Computed values

[r²SCAN+rVV10] Tl6MgI2Br6 [No. 225]: n(Tl 6s) per atom summed over filled states = 2.0, centre of gravity of the occupied Tl 6s states with respect to the top of the valence band = -3.98 eV, n(Tl 6p) per atom summed over filled states = 0.8, n(I 5p) per atom summed over filled states = 5.2, centre of gravity of the occupied I 5p states with respect to the top of the valence band = -1.92 eV, n(Br 4p) per atom summed over filled states = 5.5
[DFT (r2SCAN)] Pd12Al3Sb [No. 123]: n(Sb 5p) per atom summed over filled states = 3.0, occupied Sb 5p band center relative to the Fermi level = -4.91 eV
[DFT (r2SCAN)] Ca3Ni4Si2 [No. 12]: n(Ni 3d) per atom summed over filled states = 9.0, occupied Ni 3d band center relative to the Fermi level = -1.94 eV, n(Si 3p) per atom summed over filled states = 3.6, occupied Si 3p band center relative to the Fermi level = -3.37 eV
[DFT (r2SCAN)] NbAu8 [I4/mmm]: n(Nb 4d) per atom summed over filled states = 4.3, occupied Nb 4d band center relative to the Fermi level = -2.82 eV, n(Au 5d) per atom summed over filled states = 9.7, occupied Au 5d band center relative to the Fermi level = -4.51 eV
[DFT (r2SCAN)] CaAcZn2 [Fm-3m]: n(Ac 6d) per atom summed over filled states = 3.4, occupied Ac 6d band center relative to the Fermi level = -1.70 eV, n(Ac 5f) per atom summed over filled states = 0.5, occupied Ac 5f band center relative to the Fermi level = -1.35 eV, n(Zn 3d) per atom summed over filled states = 10, occupied Zn 3d band center relative to the Fermi level = -7.19 eV
[DFT (r2SCAN)] Ta3RhPt2 [No. 123]: n(Ta 5d) per atom summed over filled states = 4.0, occupied Ta 5d band center relative to the Fermi level = -2.69 eV, n(Rh 4d) per atom summed over filled states = 8.2, occupied Rh 4d band center relative to the Fermi level = -3.18 eV, n(Pt 5d) per atom summed over filled states = 8.8, occupied Pt 5d band center relative to the Fermi level = -4.37 eV
[DFT (r2SCAN)] LuPtAs [No. 194]: n(As 4s) per atom summed over filled states = 1.5, occupied As 4s band center relative to the Fermi level = -12.10 eV, n(As 4p) per atom summed over filled states = 3.8, occupied As 4p band center relative to the Fermi level = -4.13 eV
[DFT (r2SCAN)] IrPtSn2 [P-3m1]: n(Ir 5d) per atom summed over filled states = 8.2, occupied Ir 5d band center relative to the Fermi level = -2.72 eV, n(Pt 5d) per atom summed over filled states = 9.0, occupied Pt 5d band center relative to the Fermi level = -3.73 eV, n(Sn 5s) per atom summed over filled states = 1.4, occupied Sn 5s band center relative to the Fermi level = -7.84 eV
[DFT (r2SCAN)] α-ThSi2-type LaGe2 [I41/amd]: n(La 5d) per atom summed over filled states = 2.1, occupied La 5d band center relative to the Fermi level = -2.51 eV, n(La 4f) per atom summed over filled states = 0.2, occupied La 4f band center relative to the Fermi level = -1.61 eV, n(Ge 4s) per atom summed over filled states = 1.4, occupied Ge 4s band center relative to the Fermi level = -8.65 eV
[r²SCAN+U] Pb2Mn2O5 [No. 62]: n(O 2p) per atom summed over filled states = 5.0, centre of gravity of the occupied O 2p states with respect to the top of the valence band = -3.27 eV
[DFT (r2SCAN)] YCuSe2 [No. 14]: n(Y 4d) per atom summed over filled states = 1.8, n(Cu 3d) per atom summed over filled states = 9.8, centre of gravity of the occupied Cu 3d states with respect to the top of the valence band = -2.16 eV, n(Se 4p) per atom summed over filled states = 4.8, centre of gravity of the occupied Se 4p states with respect to the top of the valence band = -3.15 eV
[DFT (r2SCAN)] Hf6PdGe2 [No. 189]: n(Hf 5d) per atom summed over filled states = 3.0, occupied Hf 5d band center relative to the Fermi level = -1.80 eV, n(Pd 4d) per atom summed over filled states = 9.0, occupied Pd 4d band center relative to the Fermi level = -4.53 eV, n(Ge 4s) per atom summed over filled states = 1.3, occupied Ge 4s band center relative to the Fermi level = -8.97 eV
[r²SCAN+U] Ti3O(PO4)3 [No. 11]: n(Ti 3d) per atom summed over filled states = 2.0, centre of gravity of the occupied Ti 3d states with respect to the top of the valence band = -5.03 eV, n(P 3p) per atom summed over filled states = 1.0, centre of gravity of the occupied P 3p states with respect to the top of the valence band = -7.39 eV, n(O 2p) per atom summed over filled states = 5.0, centre of gravity of the occupied O 2p states with respect to the top of the valence band = -5.05 eV
[DFT (r2SCAN)] Ag4In3Sn2 [No. 12]: n(Ag 4d) per atom summed over filled states = 9.8, occupied Ag 4d band center relative to the Fermi level = -5.27 eV, n(In 5s) per atom summed over filled states = 1.4, occupied In 5s band center relative to the Fermi level = -5.20 eV, n(In 5p) per atom summed over filled states = 2.0, occupied In 5p band center relative to the Fermi level = -3.47 eV
[DFT (r2SCAN)] Mg4P6N12Se [No. 217]: n(P 3p) per atom summed over filled states = 1.4, centre of gravity of the occupied P 3p states with respect to the top of the valence band = -6.48 eV, n(N 2p) per atom summed over filled states = 4.6, centre of gravity of the occupied N 2p states with respect to the top of the valence band = -3.08 eV, n(Se 4p) per atom summed over filled states = 5.4, centre of gravity of the occupied Se 4p states with respect to the top of the valence band = -0.67 eV
[r²SCAN+U] CsFeO2 [No. 227]: n(Cs 5p) per atom summed over filled states = 5.9, centre of gravity of the occupied Cs 5p states with respect to the top of the valence band = -8.04 eV, n(Fe 3d) per atom summed over filled states = 5.8, centre of gravity of the occupied Fe 3d states with respect to the top of the valence band = -4.16 eV, n(O 2p) per atom summed over filled states = 5.2, centre of gravity of the occupied O 2p states with respect to the top of the valence band = -1.81 eV